DFT results

| Formula | Case | Method | Remark | C–C distance at the transition state (breaking bond) [angstrom] | TS imaginary mode frequency with a frozen slab (absolute value) [cm^-1] | net charge on the adsorbate at the saddle point (Bader partitioning) [e] | ZPE correction to the forward barrier [eV] |
|---|---|---|---|---|---|---|---|
| scission of surface-bound CH2CO into surface-bound CH2 and CO on Ir(211) | - | rev-vdW-DF2 | the saddle is mainly another motion than the bond's breaking | 1.54 | 58 | -0.21 | -0.02 |
| reaction cyclo[CCCHCHCH]* → CHCHCCCH* on Co/Si-terminated CoSi(100) precovered with 16.2 Si per nm² | slab area 1.17 × 10⁻¹⁴ cm² per cell | rev-vdW-DF2 | the barrier may be far too high, as the path may not begin at the reactant's lowest pose; the surface itself rearranges; the layer rearranges into a lower form than its reference; the layer is metastable | 2.23 | 493 | -2.54 | -0.11 |
| surface reaction CF3CO_ads → CF3_ads + CO_ads on Rh(111) with an I precoverage of 4.0 × 10¹⁴ atoms/cm² | slab area 1.01 × 10⁻¹⁴ cm² per cell | rev-vdW-DF2 | - | 2.11 | 346 | -0.67 | -0.09 |
| ring-opening of surface-bound cyclo[CCCH2CCCHCHCH] into CH2CCCHCHCHCC* on the aluminum/iridium-terminated (110) facet of IrAl | - | rev-vdW-DF2 | the barrier may be too low, as DFT didn't follow the whole path | 2.58 | 148 | -2.08 | -0.10 |
| scission of surface-bound CCCCC into surface-bound CCC and C2 on Mo(321) | - | rev-vdW-DF2 | - | 2.01 | 329 | -3.35 | -0.05 |
| the reaction C2H5* → CH3* + CH2* on Si-terminated Mo5Si3(110) | - | rev-vdW-DF2 | - | 2.08 | 632 | -0.70 | -0.14 |
| the reaction CCCHCO* → CHCC* + CO* on Co(0001) | - | rev-vdW-DF2 | - | 1.68 | 228 | -1.13 | -0.05 |
| reaction (Cp)* → CHCHCHCHCH* on N/Ti-terminated TiN(100) | - | rev-vdW-DF2 | - | 2.18 | 340 | -1.19 | -0.11 |